First-principles data

[r2SCAN+rVV10 with HSE06 band edges] P3121 Se(10-10) on R-3c InF3(0001): hole barrier from Se into InF3 = 5.29 eV, electron barrier from InF3 into Se = 0.43 eV
[r2SCAN with HSE06 band edges] Hf5Si3/Si (110) contact, with Y segregated at the interface (remark: this method failed its lab check): n-type barrier height = 0.55 eV, p-type barrier height = 0.56 eV
[r2SCAN+rVV10] Fe2P-type Pd2Si (0001) with a trigonal PtSe2 (0001) overlayer: W_sep = 1.32 J m⁻², d_min (film–substrate) = 2.50 Å, contact potential difference V_CPD = 0.40 eV
[r2SCAN+rVV10] cubic CaO (100) with a face-centered cubic Au (111) overlayer (remark: this method failed a lab check: work of separation): W_sep = 0.79 J m⁻²